Computed values

Q: What does RPBE//rev-vdW-DF2 give for the net reaction MoO2Br2(gas) + 3 H2(gas) → Mo(solid) + 2 HBr(gas) + 2 H2O(gas) (remark: this method missed its lab check, putting depositions too far uphill)?
A: The ΔEel for the reaction is 0.88 eV, the ΔG_rxn (200 °C, each gas at 1 bar) is 1.06 eV, the ΔG_rxn (300 °C, each gas at 1 bar) is 1.03 eV and the ΔG_rxn (400 °C, each gas at 1 bar) is 1.00 eV.

Q: What does optB88-vdW//rev-vdW-DF2 give for the reaction TiF4(g) + 5/2 [AlI3]2(g) + 13/2 H2(g) → Al3Ti(s) + 2 AlF2I(g) + 13 HI(g) (remark: this method missed its lab check, putting depositions too far uphill)?
A: The ΔEel for the reaction is 14.35 eV, the ΔG_rxn (200 °C, each gas at 1 bar) is 10.21 eV, the ΔG_rxn (300 °C, each gas at 1 bar) is 9.45 eV and the ΔG_rxn (400 °C, each gas at 1 bar) is 8.70 eV.

Task: estimate the RPBE//rev-vdW-DF2 result for the reaction Rh(MeCp)(chd)(g) + 1/4 CH3CH2OH(g) → Rh(s) + C6H6(g) + 1/4 CH2CO(g) + 3 C2H2(g) + 2 H2(g) (chd: 1,3-cyclohexadiene) (remark: this method missed its lab check, putting depositions too far uphill).
Answer: ΔEel for the reaction 6.52 eV, ΔG_rxn (200 °C, each gas at 1 bar) 2.20 eV, ΔG_rxn (300 °C, each gas at 1 bar) 1.44 eV and ΔG_rxn (400 °C, each gas at 1 bar) 0.69 eV

Q: What does rev-vdW-DF2 give for the reaction 2 Ru(EtCp)2(g) + 3 SiH4(g) → Ru2Si3(s) + 8/3 cyclo[C(CHCH3)CHCHCHCH](g) + 8/3 C2H4(g) + 4 CH4(g) (remark: this method missed its lab check, putting depositions too far uphill)?
A: The ΔEel for the reaction is -3.49 eV, the ΔG_rxn (200 °C, each gas at 1 bar) is -6.60 eV, the ΔG_rxn (300 °C, each gas at 1 bar) is -7.32 eV and the ΔG_rxn (400 °C, each gas at 1 bar) is -8.04 eV.

Task: estimate the RPBE//rev-vdW-DF2 result for the reaction Ru(Me-amd)2(CO)2(g) + 1/2 SiH(CH3)3(g) → Ru(s) + 1/2 Si(CH3)3(N(C(CH3)(NCH3))(CH3))(g) + 2 CH3NHCHCH2(g) + 2 CO(g) + 1/2 N2(g) (Me-amd: N,N'-dimethylacetamidinate) (remark: this method missed its lab check, putting depositions too far uphill).
Answer: ΔEel for the reaction 1.77 eV, ΔG_rxn (200 °C, each gas at 1 bar) -0.85 eV, ΔG_rxn (300 °C, each gas at 1 bar) -1.36 eV and ΔG_rxn (400 °C, each gas at 1 bar) -1.86 eV

Q: What does rev-vdW-DF2 give for the reaction Ta(CH3)3Cl2(g) + 5 SiH2I2(g) → TaSi2(s) + 5/2 SiI4(g) + 1/2 SiCl2(g) + 3 H2(g) + 3 CH4(g) + HCl(g) (remark: this method missed its lab check, putting depositions too far uphill)?
A: The ΔEel for the reaction is -2.76 eV, the ΔG_rxn (200 °C, each gas at 1 bar) is -4.22 eV, the ΔG_rxn (300 °C, each gas at 1 bar) is -4.54 eV and the ΔG_rxn (400 °C, each gas at 1 bar) is -4.85 eV.

Q: What does rev-vdW-DF2 give for the reaction Ir(acac)3(g) + 3/2 SiH4(g) → Ir(s) + 3/2 SiH3OC(CH3)(CHC(CH3)(O))(g) + 3/2 Hacac(g) (Hacac: acetylacetone (enol), acac: acetylacetonate) (remark: this method missed its lab check, putting depositions too far uphill)?
A: The ΔEel for the reaction is -1.61 eV, the ΔG_rxn (200 °C, each gas at 1 bar) is -2.31 eV, the ΔG_rxn (300 °C, each gas at 1 bar) is -2.47 eV and the ΔG_rxn (400 °C, each gas at 1 bar) is -2.62 eV.

Task: estimate the RPBE//rev-vdW-DF2 result for the deposition of NbSi2(s) from NbI5(g) and 13/4 SiH2Cl2(g), releasing 5/4 SiI4(g) and 13/2 HCl(g) (remark: this method missed its lab check, putting depositions too far uphill).
Answer: ΔEel for the reaction 3.19 eV, ΔG_rxn (200 °C, each gas at 1 bar) 1.16 eV, ΔG_rxn (300 °C, each gas at 1 bar) 0.76 eV and ΔG_rxn (400 °C, each gas at 1 bar) 0.36 eV

Task: estimate the rev-vdW-DF2 result for the reaction 2 Rh(C2H4)2Cp(g) + 9 AlH3(N(CH3)3)(g) → Rh2Al9(s) + 2 CpH(g) + 9 N(CH3)3(g) + 4 C2H4(g) + 25/2 H2(g) (remark: this method missed its lab check, putting depositions too far uphill).
Answer: ΔEel for the reaction -4.71 eV, ΔG_rxn (200 °C, each gas at 1 bar) -15.23 eV, ΔG_rxn (300 °C, each gas at 1 bar) -17.29 eV and ΔG_rxn (400 °C, each gas at 1 bar) -19.35 eV

Q: What does r²SCAN+rVV10//rev-vdW-DF2 give for the reaction Ru(acac)3(g) → Ru(s) + 27/4 C(s) + 3 CO2(g) + 21/4 CH4(g) (acac: acetylacetonate) (remark: this method missed its lab check, putting depositions too far uphill)?
A: The ΔEel for the reaction is -4.12 eV, the ΔG_rxn (200 °C, each gas at 1 bar) is -9.11 eV, the ΔG_rxn (300 °C, each gas at 1 bar) is -10.05 eV and the ΔG_rxn (400 °C, each gas at 1 bar) is -10.97 eV.

Q: What does r²SCAN+rVV10//rev-vdW-DF2 give for the reaction 2 Ni(PF3)4(g) + SiH3N(CH3)2(g) → Ni2Si(s) + 8 PF3(g) + CH3NCH2(g) + 2 H2(g) (remark: this method missed its lab check, putting depositions too far uphill)?
A: The ΔEel for the reaction is 5.14 eV, the ΔG_rxn (200 °C, each gas at 1 bar) is -1.26 eV, the ΔG_rxn (300 °C, each gas at 1 bar) is -2.43 eV and the ΔG_rxn (400 °C, each gas at 1 bar) is -3.59 eV.

Task: estimate the optB88-vdW//rev-vdW-DF2 result for the reaction Rh(CH2CHCH2)(CO)2(g) + 2 Al(CH3)2Cl(g) → RhAl(s) + Al(CH3)Cl2(g) + CH3CHCH2(g) + 3/2 C2H2(g) + 2 CO(g) + 5/2 H2(g) (remark: this method missed its lab check, putting depositions too far uphill).
Answer: ΔEel for the reaction 3.48 eV, ΔG_rxn (200 °C, each gas at 1 bar) 0.05 eV, ΔG_rxn (300 °C, each gas at 1 bar) -0.54 eV and ΔG_rxn (400 °C, each gas at 1 bar) -1.13 eV

Task: estimate the RPBE//rev-vdW-DF2 result for the reaction 3 Al(CH3CH(CH2)CH3)3(g) + Sc(N(CH3)2)3(g) → Al3Sc(s) + 9/2 CH3CH(CH3)CH3(g) + 9/2 CH3C(CH2)CH3(g) + 3 CH3NCH2(g) + 3/2 H2(g) (remark: this method missed its lab check, putting depositions too far uphill).
Answer: ΔEel for the reaction 0.52 eV, ΔG_rxn (200 °C, each gas at 1 bar) -6.73 eV, ΔG_rxn (300 °C, each gas at 1 bar) -8.10 eV and ΔG_rxn (400 °C, each gas at 1 bar) -9.44 eV

Task: estimate the optB88-vdW//rev-vdW-DF2 result for the reaction 20 Mo(s) + Mo(CH2CHCH2)Cp(CO)2(g) → 10 Mo2C(s) + MoO2(s) + 5 H2(g) (remark: this method missed its lab check, putting depositions too far uphill).
Answer: ΔEel for the reaction -8.87 eV, ΔG_rxn (200 °C, each gas at 1 bar) -11.89 eV, ΔG_rxn (300 °C, each gas at 1 bar) -12.24 eV and ΔG_rxn (400 °C, each gas at 1 bar) -12.62 eV

Q: What does r²SCAN+rVV10//rev-vdW-DF2 give for the reaction NiCp(NO)(g) + 2 SiH3N(CH3)2(g) → NiSi2(s) + CpH(g) + 2 CH3NCH2(g) + H2(g) + NH3(g) + H2O(g) (remark: this method missed its lab check, putting depositions too far uphill)?
A: The ΔEel for the reaction is -1.79 eV, the ΔG_rxn (200 °C, each gas at 1 bar) is -3.64 eV, the ΔG_rxn (300 °C, each gas at 1 bar) is -4.04 eV and the ΔG_rxn (400 °C, each gas at 1 bar) is -4.43 eV.

Task: estimate the rev-vdW-DF2 result for the deposition of MoSi2(s) from Mo(CO)6(g) and 2/3 Si3H8(g), releasing 6 CO(g) and 8/3 H2(g) (remark: this method missed its lab check, putting depositions too far uphill).
Answer: ΔEel for the reaction 3.16 eV, ΔG_rxn (200 °C, each gas at 1 bar) -1.52 eV, ΔG_rxn (300 °C, each gas at 1 bar) -2.40 eV and ΔG_rxn (400 °C, each gas at 1 bar) -3.28 eV